First-principles data

Q: What does LDA give for hexagonal Pt₃W (No. 194)?
A: The formation energy is -0.25 eV/atom.

Task: estimate the PET-OMat-S (machine-learned potential) result for BaSr3Ag4In4 (Pm).
Answer: formation energy -0.38 eV/atom

Task: estimate the r2SCAN result for ZnSi (Pnma).
Answer: formation energy 0.32 eV/atom

Q: What does vdW-DF2 give for monoclinic Zn₅S₃Se₂ (No. 8)?
A: The formation energy is -0.88 eV/atom.